First-principles data

Li4Hf2TaV in Pmm2 (SL with (m, n) = (1, 1)) was studied in PET-OMAD-S (machine-learned potential), where its E_form equals 0.4 eV/atom.
ZrNbHfCN2 in Pmmn (SL with (m, n) = (2, 2)) was studied in PBE, where its electronic density of states near the Fermi level (within about 0.4 eV) equals 0.305 states/eV per atom.